Simulation summary

Within AM05, a neutral Mg vacancy (next to 4 In and 6 Mg) in Mg7In2Ga in P3m1 (70-atom cell, from the pure elements) (remark: doubtful: it includes the strain energy of another functional's geometry) is found to have a formation energy of 0.4 eV.
Within HSE06, a neutral Ti vacancy (site 1 of 2) in HfNb2Ti3C6 in C2/m (36-atom cell, from the pure elements) (remark: doubtful: it includes the strain energy of another functional's geometry) is found to have a formation energy of 8.1 eV.
Within PBEsol, neutral antisite Co on the Pd sublattice in CoPdNi2 in #8 (supercell size: 36 atoms, reference: pure elements) is found to have a formation energy of 0.0 eV.
The neutral Se self-interstitial in PbCd5S3Se3 in #8 (supercell size: 36 atoms, reference: pure elements) was studied in PBEsol, where its formation energy equals 0.9 eV.
Neutral antisite Ge on the Sn sublattice (next to 1 Ge, 2 Si and 1 Sn) in Sn5SiGe6 in #1 (supercell size: 24 atoms, reference: pure elements) was studied in PBEsol, where its formation energy equals 0.0 eV.
Neutral antisite Ge on the Sn sublattice (site 2 of 2) in Sn3Ge2Se10 in #2 (supercell size: 30 atoms, reference: pure elements) was studied in r²SCAN+D3(BJ), where its formation energy equals 0.9 eV.
A neutral Se-on-S antisite in NbW3S2Se6 in Imm2 (24-atom cell, from the pure elements) was studied in SevenNet-l3i5 (machine-learned potential) (remark: doubtful: it includes the strain energy of another functional's geometry), where its formation energy equals 0.4 eV.
A neutral Zn vacancy (next to 1 Ca, 6 Co and 7 Zn) in CaCo5Zn7 in C2 (26-atom cell, from the pure elements) was studied in PBEsol, where its formation energy equals 1.7 eV.